Computed values

| Compound | Space group | Case | Functional | Volume [Å³/atom] |
|---|---|---|---|---|
| rhombohedral Mn2CO | R-3m, rhombohedral | - | PET-OMat-S (machine-learned potential) | 10.4 |
| orthorhombic Ti8CN3 | C222, orthorhombic | +3% isotropic strain within the (001) plane | PET-MAD-S 1.6 (machine-learned potential) | 13.2 |
| orthorhombic Si3CGe2 | Imm2, orthorhombic | +1.5% isotropic strain within the (001) plane | DFT (PBEsol) | 17.2 |
| cubic NiCu | Pm-3m, cubic | - | revPBE | 11.7 |
| Hf3Zr3C4 | P3m1 | - | MACE-MPA-0 (machine-learned potential) | 15.4 |
| hexagonal LaFe3Si2 | P6/mmm, hexagonal | -2.4% isotropic strain within the (0001) plane | rSCAN | 14.9 |
| 1T-HfSe2 | P-3m1 | +1.6% uniaxial strain along [11-20] | PET-MAD-S 1.6+D3(BJ) (machine-learned potential) | 25.3 |
| CoPdPt2Ge2Si2 | I4mm | - | PET-OMAD-S (machine-learned potential) | 14.2 |